Calculated properties

Compound	Symmetry	Method	Result
Sn$_3$Ga$_4$MgSr$_2$	P$\bar{4}$m2	DFT-r2SCAN	real part of the dielectric constant at a wavelength of 633 nm -3.7; optical dielectric constant (imaginary part, 633 nm) 24
PbRuF5	C2/c	DFT-r2SCAN	electron m* (∥ b) 36 m_e
Fe$_2$Ca$_3$Ge$_3$O$_{12}$ garnet	-	r2SCAN+U	EFG tensor eigenvalue V$_{zz}$ for Ge -4.01 ×10²¹ V/m²; asymmetry parameter of the electric field gradient at Ge 0.00; Ge NQCC (absolute value) 19.0 MHz; highest ν$_{NQR}$(Ge) 3.16 MHz; EFG tensor eigenvalue V$_{zz}$ for O 9.68 ×10²¹ V/m²; asymmetry parameter of the electric field gradient at O 0.33
Cd$_3$Ba$_4$Li$_2$As$_6$	Cmcm	r2SCAN+SOC	valence-band spin-orbit splitting Δ$_{SO}$ 0.12 eV; SOC-induced valence-band spin splitting 0.00 meV; k-linear spin-splitting coefficient of the valence band 0.00 eV Å; SOC-induced conduction-band spin splitting 0.00 meV; conduction-band spin-splitting coefficient α 0.00 eV Å
ordered Sr$_{0.5}$Ca$_{0.5}$Mg	P4/mmm	DFT-r2SCAN	worst-axis ρ$_{0λ}$ 13.1 ×10⁻¹⁶ Ω m²
MgCeTlCl$_6$	P$\bar{3}$1c	r2SCAN+U	local magnetic moment on Ce 0.99 Bohr magnetons
Tl2TmYS4	P2/m	r2SCAN+rVV10	EFG tensor eigenvalue V$_{zz}$ for Y 1.83 ×10²¹ V/m²; asymmetry parameter of the electric field gradient at Y 0.20
Cr$_4$InNaS$_8$	F$\bar{4}$3m	DFT-r2SCAN	mean atomic volume 20 Å³/atom